DFT results

Compound & Symmetry & System & Functional & Surface energy [J m⁻²] \\
\hline
Ti$_{8}$Ge$_{15}$RuO$_{48}$ & P1, triclinic & (110)-oriented surface & DFT (r2SCAN) & 0.70 \\
Ca6Sc15Th2HfO32 & Pm & (100) surface & DFT (r2SCAN) & 1.18 \\
Rb2CeS3 & C2/m & (10-1) surface & r2SCAN+rVV10 & 0.39 \\
(1 0 1)-oriented SrLaHfTaO7 surface & No. 74 & - & DFT (r2SCAN) & 1.33 \\